Calculated properties

aqueous conversion of [AsO3(H3SiO4)]²⁻ (tetrahedral, singlet, ligand bound by 1 O, protonated at O ×3) to [AsO2(H2SiO4)(OH)]²⁻ (tetrahedral, singlet, ligand bound by 1 O, protonated at O ×2), balanced by liquid water; ligand, in any protonation state: silicate by r2SCAN-D4/SMD//B3LYP-D4 with no outer waters (remark: not checked against measurements) -> standard-state Gibbs free energy change (25 °C) 0.1 kJ mol⁻¹
bare Al(111), band of the rock of CH3 bonded to N (the highest in wavenumber of 4 such; one mode per cell) at the reacting site after the step SiMe3(NMe2) → SiMe3* + NMe2*, 1.1 nm² cell by rev-vdW-DF2 (remark: such values missed their lab check in r2SCAN+rVV10; the product may have lower forms) -> harm. freq. 1226 cm^-1
bare silicon (111) in the adatom and rest-atom (2×2) reconstruction, Cl atom (bonded to Si of the surface) of reacted SiCl4 (split into Cl3Si (on Si) and Cl (on Si)), coverage 0.65 per nm² by r2SCAN on r2SCAN+rVV10 geometries (remark: the real surface's full reconstruction is left out; other products may be lower) -> atoms-in-molecules (AIM) charge on Cl in the ground state -0.75 e, Bader charge of Cl with the core hole (hole charge included) -0.03 e, increase in the adsorbate's Bader electron population with the core hole (an overestimate of the charge transfer) 0.25
4H-SiC in P63mc, Al on Si's site next to B on C's site, 4H polytype, charge +4, C3v symmetry, local vibrational mode: the highest of 2, mostly of atoms other than the defect's B, 2-fold degenerate, in a phonon gap by r2SCAN meta-GGA -> squared amplitude of the normalized mass-weighted eigenvector on a C atom 1.78 Å from the defect B 0.17, squared amplitude of the normalized mass-weighted eigenvector on a C atom 1.77 Å from the defect B 0.13, squared amplitude of the normalized mass-weighted eigenvector on a C atom 1.76 Å from the defect B 0.12, normalized kinetic energy distribution (KED) weight of the C atom contributing most to the mode out of 4 nearby 0.07, fraction of the mode's kinetic energy on a nearby C atom (2nd largest contribution among 4 such atoms) 0.06, mode kinetic energy fraction on the 3rd-largest contributor of 4 nearby C atoms 0.05